Crystal, Space group, Case, Method, Remark, Result
LiErS2, R-3m, -, DFT-HSE06, 4f levels left out, calculated lowest direct bandgap 4.08 eV
ordered SrIn0.8Al0.2, P4/mmm, -, DFT-r2SCAN, -, bare plasma frequency ω_pl 5.35 eV; rms band velocity at the Fermi level 8.53 ×10⁵ m/s; bulk resistivity × electron mean free path 15.1 ×10⁻¹⁶ Ω m²; lowest Drude plasma frequency 5.11 eV; largest intraband plasma frequency 5.47 eV; resistivity–mean free path product along the best axis 14.2 ×10⁻¹⁶ Ω m²
K2TiSnO4, Pmmn, -, DFT-r2SCAN, -, average electron effective mass 1.10 m₀
CaVOSe2, C2/m, -, DFT-r2SCAN, -, calculated density 4.83 g cm⁻³
BaTi2O5 (barium dititanate), Pnma, -, DFT-r2SCAN, -, "Ba 5p orbital occupancy per atom 5.9; barium 5p band centre (filled states only, valence band top at zero) -9.99 eV; Ti 3d orbital occupancy per atom 2.0; titanium 3d band centre (filled states only, valence band top at zero) -2.68 eV; O 2p orbital occupancy per atom 5.0; oxygen 2p band centre (filled states only, valence band top at zero) -1.91 eV"
ZrAuIn2, P4/mmm, -, DFT-r2SCAN, -, mean atoms-in-molecules (AIM) charge on Zr 1.36 e; mean atoms-in-molecules (AIM) charge on Au -1.18 e; mean atoms-in-molecules (AIM) charge on In -0.09 e
Sr3MgGe2O8, P-3m1, -, DFT-r2SCAN, -, average electron effective mass 0.41 m₀
CoN2F2, P-3m1, -, r2SCAN+rVV10, -, shortest N–N distance 1.09 Å; Co–F nearest-neighbor distance 2.05 Å
SrCa7Mn5Ti3O24, Cm, -, r2SCAN+U, -, average electron effective mass 0.69 m₀
RbLiMnTe2, I-4m2, -, DFT-HSE06, -, calculated band gap 2.76 eV
RaMg2Sb2, P-3m1, -, r2SCAN + SOC, -, VB split-off energy 0.68 eV; spin splitting ΔE_VB 0.00 meV; k-linear spin-splitting coefficient of the valence band 0.00 eV Å; spin-splitting energy ΔE (CB) 0.00 meV; spin-splitting parameter α of the conduction band 0.00 eV Å
YPdBC, P4/nmm, -, DFT-r2SCAN, -, DOS at the Fermi level 0.19 per eV per atom
Cd2CoNpO6, P21/c, -, r2SCAN+U, -, net magnetic moment μ 0.40 μB per atom
RbKSiTe2S, C2/m, -, r2SCAN+rVV10 shifted to the HSE06 gap, -, "n (E ∥ b, λ = 589 nm) 2.04; RI at 589 nm (59° from the c axis) 2.23; index of refraction at 589 nm along a principal axis tilted 21° from a 2.39"
VRu2Rh8, C2/m, recoil-free γ-ray resonance absorption by ruthenium-99, DFT-r2SCAN, -, isomeric shift of ruthenium referred to Ru metal -0.05 mm/s; Ru quadrupole coupling constant 0.12 mm/s; Ru-site V_zz 1.56 ×10²¹ V/m²; asymmetry parameter of the electric field gradient at Ru 0.49
Ta4W3Pd, Pmmm, -, DFT-r2SCAN, -, formation energy from the elements -0.11 eV/atom
K3LiIrO4, C2/c, -, DFT-r2SCAN, -, m_e* (DOS) 26 m₀; electron effective density of states (Nc) at 300 K 3.4e+21 cm^-3; splitting between the lowest CB and the next like-spin CB 0.00 eV; hole effective mass m_p* 27 m₀; valence-band density-of-states effective mass 14 m₀; N_v at 300 K 1.3e+21 cm^-3
AuOF, R-3, -, r2SCAN shifted to the HSE06 gap, -, refractive index at 589 nm (E ⊥ c) 2.09; refractive index n_c at 589 nm 2.11
La2PdAl, P4/mmm, -, DFT-r2SCAN, -, incompressibility 61 GPa
Ca2PdSi, R3m, -, r2SCAN+rVV10, -, mean atoms-in-molecules (AIM) charge on Ca 1.07 e; mean atoms-in-molecules (AIM) charge on Pd -1.47 e; mean atoms-in-molecules (AIM) charge on Si -0.66 e
CsTlPb2Cl6, Amm2, -, r2SCAN+rVV10, -, average electron effective mass 0.43 m₀
Rb2PuI6, P-1, -, r2SCAN+rVV10, -, average electron effective mass 11.00 m₀
C18H15Cl3PSb, P-1, -, r2SCAN+rVV10, -, energy separation ΔE to the next valence band 0.06 eV
Ca6MgZn5, Cmmm, -, DFT-r2SCAN, -, interband contribution to ε_2 at 0.5 eV 48; interband contribution to ε_2 at 0.75 eV 15; interband contribution to ε_2 at 1 eV 7.8; interband contribution to ε_2 at 1.25 eV 4.9; interband contribution to ε_2 at 1.5 eV 4.2; interband contribution to ε_2 at 2 eV 11
Bi3InSe6, Cmc21, -, r2SCAN+rVV10, -, modulus of elasticity in shear 15.5 GPa; modulus of elasticity in tension 42.0 GPa; Poisson's ratio 0.35; calculated density 7.08 g cm⁻³; incompressibility K 47.2 GPa; universal elastic anisotropy (A_U) 0.54
Ba3SrBi2S, Immm, -, r2SCAN+rVV10, -, incompressibility 32 GPa
Heusler Ni2MnSn, Fm-3m, -, DFT-r2SCAN, -, orbital-resolved DOS at E_F for Ni 3d (eV⁻¹ per Ni atom) 0.56; orbital-resolved DOS at E_F for Mn 3d (eV⁻¹ per Mn atom) 0.27; orbital-resolved DOS at E_F for Sn 5s (eV⁻¹ per Sn atom) 0.050; orbital-resolved DOS at E_F for Sn 5p (eV⁻¹ per Sn atom) 0.37
SrIrIO6, P312, -, DFT-r2SCAN, -, mean atomic volume 14.3 Å³ per atom
NaTl3In4I8, R-3m, -, r2SCAN+rVV10, -, avg. Bader vol. (Na) 11.1 Å^3; avg. Bader vol. (Tl) 33.2 Å^3; avg. Bader vol. (In) 32.4 Å^3; avg. Bader vol. (I) 51.0 Å^3
Sc2TaCo3, Cmmm, -, DFT-r2SCAN, -, mean atoms-in-molecules (AIM) charge on Sc 1.47 e; mean atoms-in-molecules (AIM) charge on Ta 0.88 e; mean atoms-in-molecules (AIM) charge on Co -1.27 e
Pt4Cu5Ag, Pmmm, -, DFT-r2SCAN, -, Pt–Cu nearest-neighbor distance 2.61 Å; Cu–Ag nearest-neighbor distance 2.71 Å
SrCuSi2, P21/m, -, DFT-r2SCAN, -, formation energy from the elements -0.38 eV/atom